DFT results

compound	case	functional	remark	result
α-cristobalite SiO2(101) with 4.9 single silanols per nm²	O atom (in C6H20HfN3O3Zr; bonded to H and Hf; accepting an H bond from O) of the adsorbed product of the step Hf-O-H* + Zr(NMe2)4 → Hf-O-Zr(NMe2)3* + HNMe2 (earlier: HfCl4 binds at O-H and loses Cl as HCl, then H2O replaces the grafted group's Cl with OH, releasing HCl (three times)), coverage 0.61 per nm²	r²SCAN ΔSCF on r²SCAN+rVV10 geometries	its lab check passed, but had no case like this; the product may have lower forms	O 1s core-level binding energy (CLBE, from the surface's pre-adsorption vacuum level, aligned to one measured peak) 537.93 eV; O 1s core-level shift with respect to the substrate line -0.05 eV; ΔBE_initial(O 1s) vs. substrate peak 0.02 eV; final-state (screening) contribution to the O 1s binding energy shift from the substrate line -0.07 eV
clean α-Al2O3(0001) slab	surface O atom (bonded to 5 Al; 2.2 Å below the adsorbate-free surface's top heavy atom; one of 2 alike) beside reacted InMe3 (split into CH3In (on O) and 2 × CH3 (on Al)), adsorbed at a surface density of 0.73 × 10¹⁴ per cm²	PBEsol ΔSCF on r²SCAN+rVV10 geometries	its lab check passed, but had no case like this; other products may be lower	O 1s core-level binding energy (CLBE, from the surface's pre-adsorption vacuum level, aligned to one measured peak) 535.82 eV; O 1s core-level shift with respect to the substrate line 0.36 eV
Ru(0001), with a quarter layer of O in hcp hollows (2×2)	O atom (in CO; bonded to C) of reacted COS (split into CO (on Ru) and S (on Ru)), coverage 0.99 per nm²	RPBE ΔSCF on r²SCAN+rVV10 geometries	its lab check passed, but had no case like this; other products may be lower	Fermi-referenced O 1s XPS binding energy calibrated to a single measured peak 531.83 eV
HfO2(-111) (monoclinic, hydroxylated, 2.3 terminal OH nm⁻² + 2.3 bridging OH nm⁻²)	O atom (in C9H17HfN2O3; bonded to 2 O) of the adsorbed product of the step O-Hf(C5H5)(NMe2)2* + O3 → O-Hf(NMe2)2(C5H5O3)* (earlier: HfCp(NMe2)3 binds at O-H and loses NMe2 as HNMe2), adsorbed at a surface density of 0.76 × 10¹⁴ per cm²	PBEsol ΔSCF on r²SCAN+rVV10 geometries	its lab check passed, but had no case like this; the product may have lower forms; less sure, as electrons probably drifted into a level that the hole pulls down	O 1s core-level binding energy (CLBE, from the surface's pre-adsorption vacuum level, aligned to one measured peak) 539.56 eV; O 1s core-level shift with respect to the substrate line 4.21 eV
bare Ir(111)	O atom (in O3Ru; bonded to Ru) of reacted RuO4 (split into O3Ru (on Ir) and O (on Ir)), coverage 0.98 per nm²	r²SCAN ΔSCF on r²SCAN+rVV10 geometries	its lab check passed, but had no case like this; other products may be lower	Fermi-referenced O 1s XPS binding energy calibrated to a single measured peak 529.29 eV
amorphous InGaZnO4 with 6.9 OH per nm²	surface O atom (bonded to Ga and In, and to Zn of the adsorbate; 0.3 Å below the adsorbate-free surface's top heavy atom) beside the adsorbed product of the step O-H* + O-ZnEt* → (O)2Zn* + C2H6 (earlier: ZnEt2 binds at O-H and loses Et as C2H6), coverage 0.86 per nm²	r²SCAN ΔSCF on r²SCAN+rVV10 geometries	its lab check passed, but had no case like this; one small patch, and a learned potential made the glass; the surface is metastable, as it has a lower form; the product may have lower forms	O 1s core-level binding energy (CLBE, from the surface's pre-adsorption vacuum level, aligned to one measured peak) 535.38 eV; O 1s core-level shift with respect to the substrate line 0.83 eV; ΔBE_initial(O 1s) vs. substrate peak 0.50 eV; final-state (screening) contribution to the O 1s binding energy shift from the substrate line 0.33 eV